Calculated properties

At the r2SCAN+D3(BJ) level, an isolated sheet of NbZr2Se6 (C2/m) (2 layers) shows an average nearest-neighbor distance of 2.642 angstrom, a distance between the outermost atomic planes of 9.586 angstrom and an average spacing between adjacent layers of 6.355 angstrom.

According to r2SCAN, the (11-20) face of PbHgSr (P6_3mc) (10.0 Å film) has an average nearest-neighbor distance of 3.062 angstrom, a geometric slab thickness excluding atomic radii of 8.135 angstrom and a minimum distance between any two atoms of 2.921 angstrom.

According to r2SCAN, the (100) face of Ga4ZnMg3 (Immm) (6.0 Å film) has an average nearest-neighbor distance of 2.658 angstrom, a geometric slab thickness excluding atomic radii of 4.848 angstrom and a minimum distance between any two atoms of 2.573 angstrom.

According to r2SCAN, the (110) face of Al3CuCo2 (P4/mmm) (4.0 Å film) has an average nearest-neighbor distance of 2.463 angstrom, a geometric slab thickness excluding atomic radii of 2.106 angstrom and a minimum distance between any two atoms of 2.441 angstrom.

According to r2SCAN, the (0001) surface of Pt2AuAg3 (P-3m1) (7.1 Å film) has an average nearest-neighbor distance of 2.821 angstrom, a geometric slab thickness excluding atomic radii of 4.765 angstrom and a minimum distance between any two atoms of 2.821 angstrom.

According to PBEsol, a thin film exposing the (10-10) face of CrAg2O2 (about 10 Å thick, with Na for the outermost Ag) has an average nearest-neighbor distance of 2.033 angstrom, a distance between the outermost atomic planes of 9.416 angstrom and a separation between a replacement atom and the closest atom in the rest of the thin film of 2.186 angstrom.

At the PBEsol level, a (110) film of Pt4Pd5Zn4 (about 14 Å thick (on the ordered crystal's own axes), with Ir for the outermost Pt) shows an average nearest-neighbor distance of 2.577 angstrom, a distance between the outermost atomic planes of 12.54 angstrom and a separation between a replacement atom and the closest atom in the rest of the thin film of 2.452 angstrom.

According to HSE06, the (10-10) face of AlGa2As3 (P31m) (6.0 Å film) has an average nearest-neighbor distance of 2.436 angstrom, a geometric slab thickness excluding atomic radii of 4.434 angstrom and a minimum distance between any two atoms of 2.412 angstrom.

At the HSE06+D3 level, an isolated sheet of 16H polytype of CdI2 (P6_3mc) (2 layers) shows an average nearest-neighbor distance of 3.002 angstrom, a distance between the outermost atomic planes of 10.44 angstrom and an average spacing between adjacent layers of 7.021 angstrom.

At the PBEsol level, the (001) face of Sn4S5 (I4/m) (5.5 Å film) shows an average nearest-neighbor distance of 2.581 angstrom, a geometric slab thickness excluding atomic radii of 3.217 angstrom and a minimum distance between any two atoms of 2.560 angstrom.

According to r2SCAN, the (10-10) surface of ScHf2N3 (P-3m1) (5.5 Å film) has an average nearest-neighbor distance of 2.011 angstrom, a geometric slab thickness excluding atomic radii of 4.255 angstrom and a minimum distance between any two atoms of 1.947 angstrom.

According to r2SCAN, the (100) face of Al3Nb2 (C2/m) (3.5 Å film) has an average nearest-neighbor distance of 2.718 angstrom, a geometric slab thickness excluding atomic radii of 2.584 angstrom and a minimum distance between any two atoms of 2.696 angstrom.